{"formula": "Ta3VMn8", "sg": "P3m1", "xc": "r²SCAN", "ρ [g cm⁻³]": 10.45, "decomposition energy (negative if stable) [meV atom⁻¹]": 79, "cohesive energy [eV per atom]": 4.56, "electronic DOS g(E_F) [per eV per atom]": 0.79}
{"formula": "BaIrO₅", "sg": "P1̄", "xc": "r²SCAN", "ρ [g cm⁻³]": 7.02, "decomposition energy (negative if stable) [meV atom⁻¹]": 127, "cohesive energy [eV per atom]": 4.63}
{"formula": "Ag₂SeO₄", "sg": "Pnma", "xc": "r²SCAN", "ρ [g cm⁻³]": 5.93, "decomposition energy (negative if stable) [meV atom⁻¹]": 20, "cohesive energy [eV per atom]": 3.32}
{"formula": "AgI", "sg": "F4̄3m", "observed": "density = 5.683 g/cm³ (miersite (α), 303 K); AgI (phase not stated): cohesive energy = 108.3 kcal/mol", "xc": "r²SCAN", "ρ [g cm⁻³]": 5.48, "decomposition energy (negative if stable) [meV atom⁻¹]": -81, "cohesive energy [eV per atom]": 2.37}
{"formula": "SeBr₂", "sg": "P4₂/mnm", "xc": "r²SCAN", "ρ [g cm⁻³]": 3.47, "decomposition energy (negative if stable) [meV atom⁻¹]": 137, "cohesive energy [eV per atom]": 1.73}
{"formula": "NdInVN₃", "sg": "Pca2₁", "xc": "r²SCAN", "ρ [g cm⁻³]": 6.55, "decomposition energy (negative if stable) [meV atom⁻¹]": 40, "electronic DOS g(E_F) [per eV per atom]": 0.09}
{"formula": "MgGeS₃", "sg": "C222₁", "case": "non-spin-polarized", "xc": "r2SCAN+rVV10", "ρ [g cm⁻³]": 2.72, "cohesive energy [eV per atom]": 3.91}
{"formula": "InVO₃", "sg": "P2/c", "xc": "r2SCAN+U", "ρ [g cm⁻³]": 6.05, "decomposition energy (negative if stable) [meV atom⁻¹]": 35}
{"formula": "CoNbF₆", "sg": "R3̄", "xc": "r2SCAN+U+rVV10", "ρ [g cm⁻³]": 4.24, "decomposition energy (negative if stable) [meV atom⁻¹]": 46}
{"formula": "PtGaO₄", "sg": "I4₁md", "xc": "r²SCAN", "ρ [g cm⁻³]": 8.71, "decomposition energy (negative if stable) [meV atom⁻¹]": 34, "cohesive energy [eV per atom]": 4.43, "electronic DOS g(E_F) [per eV per atom]": 0.14}
{"formula": "SrGa₂Se₄", "sg": "I422", "xc": "r2SCAN+rVV10", "ρ [g cm⁻³]": 4.88, "decomposition energy (negative if stable) [meV atom⁻¹]": 20, "cohesive energy [eV per atom]": 3.90}
{"formula": "FeHfZrS₅", "sg": "P2/c", "xc": "r2SCAN+rVV10", "ρ [g cm⁻³]": 4.68, "decomposition energy (negative if stable) [meV atom⁻¹]": 9, "cohesive energy [eV per atom]": 5.60, "electronic DOS g(E_F) [per eV per atom]": 0.11}
{"formula": "CaCrSi", "sg": "P4/nmm", "xc": "r²SCAN", "ρ [g cm⁻³]": 3.22, "decomposition energy (negative if stable) [meV atom⁻¹]": 55, "cohesive energy [eV per atom]": 3.76, "electronic DOS g(E_F) [per eV per atom]": 0.65}
{"formula": "V4Sb5", "sg": "Pmma", "xc": "r2SCAN+rVV10", "ρ [g cm⁻³]": 6.80, "cohesive energy [eV per atom]": 3.94, "electronic DOS g(E_F) [per eV per atom]": 0.286}
{"formula": "SnSF₂", "sg": "P3₁21", "xc": "r2SCAN+rVV10", "ρ [g cm⁻³]": 4.65, "decomposition energy (negative if stable) [meV atom⁻¹]": 179, "cohesive energy [eV per atom]": 3.80}
{"formula": "MgCrW₂O₈", "sg": "Cmmm", "xc": "r2SCAN+U", "ρ [g cm⁻³]": 7.33}
{"formula": "LiFeP₂O₇", "sg": "P2₁/m", "xc": "r2SCAN+U", "ρ [g cm⁻³]": 3.66, "decomposition energy (negative if stable) [meV atom⁻¹]": 174}
{"formula": "LiCrO₂", "sg": "Fd3̄m", "xc": "r2SCAN+U", "ρ [g cm⁻³]": 4.34}
{"formula": "YSc₄N₅", "sg": "C2/m", "xc": "r²SCAN", "ρ [g cm⁻³]": 4.67, "decomposition energy (negative if stable) [meV atom⁻¹]": 42, "cohesive energy [eV per atom]": 6.51}
{"formula": "Lu₂NiO₅", "sg": "P4₂/mbc", "xc": "r2SCAN+U", "ρ [g cm⁻³]": 8.42, "decomposition energy (negative if stable) [meV atom⁻¹]": 111}
{"formula": "Cr₂Cd₂C", "sg": "P3̄m1", "xc": "GGA-PBEsol", "ρ [g cm⁻³]": 8.38, "decomposition energy (negative if stable) [meV atom⁻¹]": 110, "electronic DOS g(E_F) [per eV per atom]": 0.82}
{"formula": "NaCl-type TmSb", "xc": "r²SCAN", "ρ [g cm⁻³]": 8.46, "electronic DOS g(E_F) [per eV per atom]": 0.109}
{"formula": "Ti3Se7", "sg": "P-1", "xc": "r2SCAN+rVV10", "ρ [g cm⁻³]": 5.22, "decomposition energy (negative if stable) [meV atom⁻¹]": 102, "cohesive energy [eV per atom]": 4.44, "electronic DOS g(E_F) [per eV per atom]": 0.46}
{"formula": "RuOI₂", "sg": "Immm", "xc": "r2SCAN+rVV10", "ρ [g cm⁻³]": 6.30, "cohesive energy [eV per atom]": 3.60, "electronic DOS g(E_F) [per eV per atom]": 0.111}